Calculated properties

| Crystal | System | Theory | Mean bond length from Zn to the ligand's ring N [Å] | Mean bond length from Zn to water [Å] | Number of hydrogen bonds donated to the outer waters | Number of hydrogen bonds accepted from the outer waters |
|---|---|---|---|---|---|---|
| [Zn(C3H4N2)(H2O)5]2+ (solvent: water) | octahedral, singlet, ligand bound by 1 ring N, protonated at ring N; ligand, in any protonation state: imidazole | B3LYP-D4/C-PCM with 12 explicit outer waters | 2.079 | 2.172 | 10 | 3 |